According to optB86b-vdW, rhombohedral KNbO₃ (shear strain of +3% between the [11-20] and [1-100] directions) has a calculated bandgap of 1.88 eV.